Calculated properties

Q: What does r2SCAN with HSE06 band edges give for a La-on-Sr substitution (La_Sr) in TaCoSr2O6 (Fm-3m, no. 225) (remark: further charges may be stable)?
A: The emission width at 300 K (hole capture at charge 0) is 0.60 eV.

Task: estimate the r2SCAN with HSE06 band edges result for an Al-on-Sn substitution (Al_Sn) in Sn3TiO8 (Immm, no. 71) (2b position, fractional coordinates 0, 0.5, 0.5).
Answer: emission width at 300 K (electron capture at charge 0) 0.66 eV

Q: What does r2SCAN+rVV10 with HSE06 band edges give for a F-on-S substitution (F_S) in MoWS4 (Cmm2, no. 35) (on the 4e position, fractional coordinates 0, 0.12, 0.33)?
A: The emission width at 300 K (electron capture at charge +1) is 0.28 eV.

Task: estimate the r2SCAN+rVV10 with HSE06 band edges result for a N-on-O substitution (N_O) in PdGeO4 (C2/m, no. 12) (4i site at (0.39, 0, 0.14)).
Answer: emission width at 300 K (hole capture at charge -1) 0.46 eV